DFT results

## a shorted capacitor of tetragonal (P4mm) PbTiO3 (001) between RuO2-ended SrRuO3(001) electrodes, 9 cation planes thick, ending in PbO, cubic perovskite SrRuO3 strained to fit the film, abrupt single-domain model
LDA on r2SCAN+rVV10 geometries results
remark: the same calculation in r2SCAN+rVV10 missed its lab check; the film is so thin that its interfaces distort its middle; a band edge may be pinned at the Fermi level; includes any change in the interface's bonding
change in the interfacial barrier EC − EF on ferroelectric switching (P away from minus toward the electrode): 0.55 eV

## a-SiO₂ (4.1 OH/nm²), band of the Si-O stretch of OH bonded to Si (mixed with the bend of OH bonded to Si; the higher in wavenumber of 2 such; one mode per cell) at the reacting site before the step O-SiHCl2* + H2O → O-SiHCl(OH)* + HCl (earlier: SiHCl3 binds at O-H and loses Cl as HCl), 1.5 nm² cell
rev-vdW-DF2 results
remark: such values missed their lab check in r2SCAN+rVV10; one small patch, and a learned potential made the glass
ν̃_harm: 974 cm^-1

## diamond cubic Si (Fd-3m), Zn on Si's site, charge 0, spin 1, about C3v symmetry, nucleus: Zn with 4 Si at 2.34 to 2.45 Å, part of the defect and with the most spin
DD-PBE0 on HSE06 geometries results
remark: the ground state is unsure; sensitive to the k-mesh
spin-up minus spin-down electron count in the atom's Voronoi cell: 0.210 electrons

## pristine Ru(0001), WF6 adsorbed, 1.01 nm² cell
r2SCAN+rVV10 results
molecular E_ads, negative for exothermic adsorption: -1.29 eV

## gas-phase reaction GeCl(OH)3 → Ge(OH)3 + Cl
CCSD(T)//PBE0-D3(BJ) results
bond dissociation enthalpy, ΔH_298: 405.2 kJ/mol

## amorphous HfO₂ surface with an OH density of 6.7 nm⁻², tetrakis(tert-butoxo)hafnium adsorbed on a full inhibitor layer of acetic acid (bound by AcOH + OH* → C2H3O2* + H2O; 6.7 per nm²), 1.19 nm² cell
HSE06-D3(BJ)//r2SCAN+rVV10 results
remark: not checked against measurements; crowded by its periodic images; one patch of a glass that a learned potential made
molecular E_ads, negative for exothermic adsorption: -1.28 eV

## Ga1 N1, Na replacing Ga (Na_Ga), charge +1, spin 3/2, about C3v symmetry, nucleus: Ga with 4 N at 1.92 to 1.96 Å, 1.96 Å from the atom with the most spin, mean of 3 alike
DD-PBE0 on HSE06 geometries results
CQ(⁶⁹Ga): 14.6 MHz
spin-up minus spin-down electron count in the atom's Voronoi cell: -0.003 electrons

## amorphous In-Ga oxide (In:Ga = 3:1), O atom (bonded to 2 In and 1 Ga; 3.82 Å from the defect) at interstitial H (charge -1; as a hydroxyl; nearest metals In at 2.5 Å, In at 2.7 Å, In at 2.7 Å, In at 2.7 Å and In at 2.8 Å)
r2SCAN results
remark: not checked against measurements; a learned potential made the glass; it may ionize in a larger cell; metals trap two of the electrons, and in HSE06 such forms are almost never as stable as charge +1; without the cell's charged background, about 0.2 eV higher per unit of positive charge; with the core hole its sign may differ
initial-state O 1s core-level shift (CLS) from the mean O binding energy in the defect-free film: -0.08 eV
defect-induced initial-state shift in the O 1s binding energy of the same atom: -0.01 eV